Q: What does DFT (r2SCAN) give for Cu2ZnSiTeSe3 (Cm)?
A: The C46 is -0.8 GPa.

Task: estimate the DFT (r2SCAN) result for Bi2La2O12Ti3 (Fmm2).
Answer: C44 74.2 GPa, C55 80.7 GPa and C66 47.9 GPa

Q: What does r²SCAN+U and HSE06 give for CsVO(PO4) (P212121)?
A: The C44 is 15.9 GPa, the C55 is 22.0 GPa and the C66 is 11.9 GPa.

Q: What does DFT (r2SCAN) give for half-Heusler AsIrZr (F-43m)?
A: The C11 is 246 GPa, the C12 is 132 GPa and the C44 is 76.1 GPa.

Task: estimate the DFT (r2SCAN) result for CuLa2S5Sb (Ima2).
Answer: C44 35.0 GPa, C55 42.3 GPa and C66 46.2 GPa

Task: estimate the r²SCAN+U and HSE06 result for Bi12FeO20 (I222).
Answer: C44 18.0 GPa, C55 20.7 GPa and C66 27.1 GPa

Task: estimate the r²SCAN+U and HSE06 result for Ni2O7PV (Cm).
Answer: C11 232 GPa, C12 82.2 GPa, C13 103 GPa, C22 189 GPa, C23 117 GPa and C33 214 GPa

Q: What does r²SCAN+rVV10 and r²SCAN give for Ta3SBr7 (Cm)?
A: The C44 is 8.3 GPa, the C55 is 9.1 GPa, the C66 is 41.5 GPa, the C15 is -2.4 GPa, the C25 is 2.4 GPa and the C35 is -0.3 GPa.